formula, space group, case, method, remark, result
La6O6SeS2, "P-31m, #162", -, r2SCAN meta-GGA, -, formation energy -3.49 eV per atom
Te2Se, "P63mc, #186", +1.5% uniaxial strain parallel to [0001], MACE-MPA-0+D3(BJ) (machine-learned potential), doubtful: it relaxed to a cell whose proportions differ from the given one's by over 8%, "energy relative to the unstrained cell 0.370 meV/atom; uniaxial stress, positive in tension 0.300 GPa"
ZrNiGe2, "P4/nmm, #129", -, PET-OMat-S (machine-learned potential), -, bulk modulus 115 GPa
Ta8W, "I4/mmm, #139", -, r2SCAN meta-GGA, -, lattice constant a 9.892 Å; lattice constant c 3.281 Å; density 16.88 g/cm³; mean distance to the nearest neighbour 2.822 Å; shortest distance from Ta to its first shell of neighbours 2.810 Å; longest distance from Ta to its first shell of neighbours 3.332 Å
wurtzstannite Cu2ZnSiSe4, -, "biaxial ε∥ = +2%, (010) plane", DFT (PBEsol), -, volume 21.3 Å³ per atom
CdHg3MgSe5, Imm2, -, DFT (PBEsol), -, volume 28.3 Å³ per atom
Nb3WC2N2, "P3m1, #156", -, SCAN, -, density of states within about 0.2 eV of the Fermi level 0.216 states/eV per atom
TaW2SnS8, P3m1, +3% uniaxial strain along [11-20], r2SCAN+D3(BJ), -, "density of states within about 0.4 eV of the Fermi level 0.200 states/eV per atom; energy relative to the unstrained cell 9.727 meV/atom; uniaxial stress, positive in tension 5.324 GPa"
Cu2AuAl, P4/mmm, -, AM05, -, volume 13.4 Å³ per atom
CaTiF6, "Fm-3m, #225", "biaxial ε∥ = +1%, (001) plane", HSE06 hybrid DFT, -, theoretical band gap 7.00 eV
Ba2Au2Sn, "C2/c, #15", -, r2SCAN meta-GGA, -, lattice constant a 11.14 Å; lattice constant b 6.257 Å; lattice constant c 9.024 Å; density 8.641 g/cm³; mean distance to the nearest neighbour 3.061 Å; β of the conventional cell 105.9 °
NbW3Ni4Ge4, "Pm, #6", "(001) plane strained biaxially by +1.5%, remaining dimensions unchanged", SevenNet-l3i5 (machine-learned potential), -, "energy relative to the unstrained cell 7.442 meV/atom; mean in-plane stress, positive in tension 5.529 GPa"